formula & symmetry & system & method & result \\
\hline
(010)-oriented orthorhombic copper germanium selenide surface & - & thickness t = 17.5 Å & PBEsol & surface energy 0.35 J/m2 \\
(010)-oriented HgCd$_{4}$Te$_{5}$ surface & Cm, monoclinic & thickness t = 4.6 Å & HSE06 & electron affinity 3.24 eV \\
La4HfAs5 & I4 & (100) surface, 9.4 Å film & MS1 & work function 3.02 eV \\
Zn$_{2}$Ba$_{2}$Se$_{3}$S & Pm, monoclinic & - & MACE-MPA-0 (machine-learned potential) & volume 35.9 Å³/atom \\